First-principles data

At the DFT (r2SCAN) level, the (2 1 1) ZrNi4Pt surface [F-43m, No. 216] shows a surface energy σ of 2.43 J m⁻².

At the hybrid DFT (HSE06) level, Ag2HgSI2 [Cmc2_1, No. 36] shows a theoretical min. direct gap of 2.38 eV.

At the r²SCAN+rVV10 level, VTe5 [Cmcm] (remark: only rough, in a semimetal) shows a ratio of the second-largest to the largest principal plasma energy of 0.96.

At the hybrid DFT (HSE06) level, Ca4SbAsO [I4mm, No. 107] shows a theoretical min. direct gap of 2.02 eV.